Simulation summary

| crystal | symmetry | system | method | remark | isotopic shift Δν in the harmonic approximation (³⁰Si relative to ²⁸Si at the Si atom of the defect) [cm^-1] | ¹⁶O → ¹⁸O isotope shift of the harmonic frequency for an O atom 1.69 Å from the defect Si atom [cm^-1] |
|---|---|---|---|---|---|---|
| cubic Y2O3 | Ia-3 | F on O's site next to Si on Y's site, charge +2, C1 symmetry, local vibrational mode: the 3rd highest of 4, mainly a stretch of O-Si | DFT-r2SCAN | its lab check passed, but had no case like this | -8.5 | -19.9 |